DFT results

r2SCAN with semicore states gives an O atom (bonded to 2 In, 1 Ga and 1 Zn at 2.07 to 2.25 Å) in amorphous In-Ga-Zn-O (In:Ga:Zn = 1:4:1) (no defects, quench #1) (remark: such values missed their lab check; a learned potential made the glass) a nuclear quadrupole coupling constant C_Q of ¹⁷O of -1.64 MHz. ωB97M-V//ωB97X-D3(BJ) gives the gas-phase dissociative ionization e⁻ + MoCp(CO) → MoCp⁺ + CO + 2 e⁻ (remark: not checked against measurements; a ground state's spin is unsure) a reaction threshold energy from thermochemistry at 0 K of 7.79 eV. binary-encounter-Bethe (BEB) theory on Hartree-Fock orbitals with an ωB97M-V threshold gives gaseous B(SiH3) (name: (silyl)boron) (remark: not checked against measurements; a structure keeps a stray imaginary mode) a total ionization cross section at an incident electron energy of 70 eV of 6.93 Å², a total ionization cross section at an incident electron energy of 100 eV of 6.38 Å², a total ionization cross section at an incident electron energy of 200 eV of 4.66 Å², a total ionization cross section at an incident electron energy of 500 eV of 2.56 Å² and a total ionization cross section at an incident electron energy of 1000 eV of 1.51 Å². LC-ωPBE-D3(BJ)/SMD//B3LYP-D4 gives HF + Sn(OH)2(CH3)(OSn(OH)2(CH3)) → SnF(OH)2(CH3) + Sn(OH)3(CH3) (in water) (1 M undissociated species in pure water, implicit solvent only) (remark: checked against only a few measurements; the continuum hydrates HF too weakly) a reaction Gibbs energy ΔrG at 25 °C of -49.8 kJ mol⁻¹.